Computed values

Formula & Symmetry & Method & Remark & Enthalpy of mixing ΔH$_{mix}$ from the Pm$\bar{3}$m end members LiCu$_{3}$ and LiNi$_{3}$ [meV per atom] \\
\hline
Cu$_{2}$LiNi & P4/mmm & PBEsol+SOC & doubtful: it includes the strain energy of another functional's geometry & -5.969 \\